Calculations on a (001)-oriented surface of tetragonal TiHf2O6 (space group P42/mnm) (9.4 Å thick film) with HISS yield an electron affinity of 1.48 eV.